Relaxed structures from a DFT study of F on O's site next to Si on La's site in La2O3 (P-3m1); on the O site with 6 La at a mean 2.73 Å

They can include metastable forms, forms that only their symmetry keeps from distorting, and reference structures, such as a clean host or a free molecule. Many lattices were held, and may come from another functional. Learned potentials proposed many of the starting structures, and made any amorphous part.

A supercell with the defect (1 F, 47 La, 71 O and 1 Si atoms, charge +1, net moment 1 μB), relaxed in HSE06:
120
Lattice="0 13.6321 0 11.8057 -6.816 0 0 -6.816 -12.254" pbc="T T T"
O 5.895 -10.18 -12.239
F 4.171 -6.941 -12.176
O 9.819 -3.429 -12.225
O 0.002 -0.052 -12.228
O 7.918 0.012 -12.25
O 2.02 -3.008 -12.141
O 11.521 -0.205 -12.108
La 3.957 2.356 -10.766
La 1.863 5.681 -10.764
La 5.986 -7.985 -10.712
La 9.91 -7.963 -10.741
La 0.008 -4.571 -10.747
La 7.846 -4.583 -10.744
La 3.9 -4.452 -10.729
La 11.756 -4.528 -10.747
La 9.808 -1.155 -10.734
La 1.967 -1.098 -10.727
La 5.875 -1.095 -10.742
La 7.898 2.23 -10.737
O 7.952 -9.126 -10.133
O 1.991 -5.679 -10.134
O 5.845 -5.672 -10.086
O 9.82 -5.708 -10.114
O 7.767 -2.325 -10.129
O 1.972 1.244 -10.13
O 5.901 1.16 -10.123
O 3.925 4.617 -10.107
O 11.797 -9.115 -10.029
O 11.794 -2.302 -10.036
O 3.971 -2.246 -10.015
O 9.843 1.154 -10.026
O 5.965 -7.961 -8.296
O 9.84 -7.961 -8.313
O 0.024 -4.573 -8.259
O 7.857 -4.562 -8.323
O 11.78 -4.555 -8.3
O 3.91 -4.52 -8.265
O 9.788 -1.155 -8.258
O 5.924 -1.1 -8.314
O 3.947 2.325 -8.335
O 7.874 2.275 -8.304
O 1.935 5.699 -8.325
O 1.968 -1.1 -8.238
La 9.818 -5.702 -7.663
La 7.827 -2.303 -7.661
La 11.784 -2.261 -7.654
La 1.975 1.18 -7.711
La 5.902 1.156 -7.673
La 3.931 4.603 -7.7
La 11.796 -9.101 -7.648
La 5.886 -5.667 -7.647
La 3.97 -2.238 -7.633
La 9.838 1.129 -7.622
La 7.913 4.521 -7.643
La 1.975 7.935 -7.646
O 5.935 -3.383 -6.171
O 4.027 0.084 -6.167
O 1.971 3.396 -6.15
O 7.931 -6.772 -6.078
O 11.731 -6.772 -6.121
O 9.867 -3.473 -6.082
O 1.954 -3.345 -6.057
O 7.828 0.062 -6.054
O 5.858 3.383 -6.105
O 9.808 3.415 -6.134
O -0.001 6.718 -6.082
O 3.936 6.76 -6.15
La 11.764 -4.553 -4.768
La 3.984 2.299 -4.786
La 1.955 -1.258 -4.693
La 9.807 -7.904 -4.608
La 3.915 -4.506 -4.575
La 7.895 -4.55 -4.565
La 5.944 -1.069 -4.613
La 9.875 -1.144 -4.555
La 7.886 2.269 -4.594
La 1.95 5.651 -4.607
La 5.875 5.673 -4.574
La 0.032 9.134 -4.538
O 1.986 1.111 -4.102
O 3.992 -2.2 -4.008
O 7.845 4.545 -3.952
O 11.759 4.624 -3.969
O 1.978 7.918 -3.981
O 5.901 7.956 -3.951
O 9.92 -5.614 -3.856
O 11.804 -2.384 -3.888
O 7.88 -2.265 -3.934
O 9.857 1.132 -3.926
O 5.846 1.227 -3.882
O 3.932 4.459 -3.902
Si 1.99 1.15 -2.425
O 5.888 -1.113 -2.179
O 1.952 5.729 -2.219
O 9.813 5.671 -2.194
O 3.991 9.115 -2.156
O 7.908 -4.553 -2.121
O 9.866 -1.166 -2.115
O 2.001 -0.462 -2.068
O 3.394 1.944 -2.092
O 0.588 1.951 -2.099
O 7.85 2.264 -2.148
O 11.766 2.291 -2.121
O 5.887 5.666 -2.143
La 3.86 -2.255 -1.607
La 1.975 8.005 -1.562
La 9.932 -5.73 -1.464
La 7.845 -2.266 -1.53
La 9.835 1.128 -1.501
La 5.887 1.151 -1.523
La 0.092 4.496 -1.475
La 3.852 4.53 -1.48
La 7.88 4.55 -1.533
La 5.927 7.941 -1.514
La 0.06 11.438 -1.542
O 10.091 -3.554 -0.086
O 5.669 3.279 -0.128
O 1.982 10.449 -0.058
O 7.769 0.02 -0.027
O 3.93 6.781 -0.027
